DFT results

compound & space group & system & theory & E$_{form}$ [eV per atom] \\
\hline
TiTc$_2$Bi & Fm-3m, no. 225 & - & r2SCAN meta-GGA & 0.0 \\
FeBi2 & I4/mcm & - & r2SCAN meta-GGA & 0.4 \\
Ag$_2$ZnSiTe$_4$ & I-4, no. 82 & - & r2SCAN+rVV10 & -0.2 \\
MgTa$_2$N$_3$ & P6$_3$/mcm, no. 193 & - & r2SCAN meta-GGA & -1.4 \\
MgTiN$_2$ & R-3m, no. 166 & - & r2SCAN+rVV10 & -1.6 \\
chalcopyrite Ga$_{0.5}$Al$_{0.5}$As & - & - & r2SCAN+rVV10 & -0.5 \\
hexagonal SmTaN2 & No. 194 & - & r2SCAN meta-GGA & -1.5 \\
PdCd$_2$In & P6$_3$cm, no. 185 & ISPIN = 1 & r2SCAN meta-GGA & -0.3 \\